Simulation summary

[LDA] Ti2N2O (space group Cmc21, #36), (0 1 0) facet, 9.0 Å slab: electron affinity (EA) = 2.9 eV
[PBE] rutile germanium dioxide (space group P42/mnm, #136), (1 0 0) facet, 9.0 Å slab: electron affinity (EA) = 6.4 eV
[PBE+D3(BJ)] CuAlI4 (space group C2/m, #12), two-dimensional structure, 2-layer slab: electron affinity (EA) = 4.2 eV
[HSE06@PBE] RbGeCl3 (rubidium germanium chloride) (space group P21/m, #11), (1 0 0) facet, 21.9 Å slab: electron affinity (EA) = 1.8 eV
[LDA] SrCdSnH2 (space group P3m1, #156), (11-20) facet, 14.2 Å slab: electron affinity (EA) = 4.1 eV
[PBE] ZrSnS4, two-dimensional structure: electron affinity (EA) = 6.3 eV
[PBEsol] InGa2Sb2As (space group P3m1, #156), (11-20) facet, 8.6 Å slab: electron affinity (EA) = 4.0 eV
[WC] Ga2NAs, (11-20)-oriented film, thickness t ≈ 7 Å (ordered-cell indices), Sb substitution at the outermost As sites: electron affinity (EA) = 4.1 eV
[PBE+D3(BJ)] HfTiS4 (space group P2/m, #10), two-dimensional structure, 2-layer slab: electron affinity (EA) = 5.7 eV
[PBEsol] Hf4TeS7, two-dimensional structure (remark: doubtful): electron affinity (EA) = 5.2 eV
[HSEsol] HfO2 (space group Pca21), (100) surface, 10.4 Å film (remark: doubtful: the cells may differ in a second way, such as a distortion that only some of them made, so their differences needn't come from the stated change): electron affinity (EA) = 2.7 eV [lab value: HfO2 (phase not stated): electron affinity = 2.5 eV]
[PBEsol] MgZn3O4 (space group R3m), (11-20) surface, 6.5 Å film: electron affinity (EA) = 4.1 eV
[optB88-vdW] β-BaZn2P2, (1 0 1) facet, 11.4 Å slab: electron affinity (EA) = 4.4 eV
[r2SCAN] ferroelectric LiNbO3 (space group R3c), (11-20) surface, 5.2 Å film: electron affinity (EA) = 3.3 eV [lab value: LiNbO3 (R3c): electron affinity = 1.5 eV]
[PBE+D3(BJ)] corundum-type indium oxide (space group R-3c, #167), (0001) facet, 9.7 Å slab: electron affinity (EA) = 5.0 eV [lab value: In2O3 (Ia-3): electron affinity = 4.3 eV]
[r²SCAN+D3(BJ)] alpha-gallium oxide, (0001) facet, 11.2 Å slab: electron affinity (EA) = 3.5 eV [lab value: Ga2O3 (C2/m): electron affinity = 4 eV (approximate)]
[PBE+D3(BJ)] MoSSe (space group P-3m1, #164), two-dimensional structure, 5-layer slab (remark: doubtful): electron affinity (EA) = 4.6 eV
[PBEsol+D3] CdZnO2 (space group R3m), (11-20) surface, 3.4 Å film: electron affinity (EA) = 3.6 eV
[HSEsol] Sc3SbTe6, sheet: electron affinity (EA) = 4.9 eV
[LDA] Ge2PBr (space group Pmn21, #31), two-dimensional structure, 1 monolayer: electron affinity (EA) = 4.4 eV
[WC] Mg3F2Br4 (space group I4/mmm, #139), (1 0 0) facet, 7.7 Å slab: electron affinity (EA) = 3.1 eV
[PBE] rutile titanium dioxide (space group P42/mnm, #136), (0 0 1) facet, 5.9 Å slab: electron affinity (EA) = 4.1 eV [lab value: TiO2 (rutile, P42/mnm): electron affinity = 3.9 eV (approximate)]
[PBE] Bi2Sb2Te3Se3, two-dimensional structure: electron affinity (EA) = 4.9 eV
[PBE] GaGeTe, sheet: electron affinity (EA) = 4.3 eV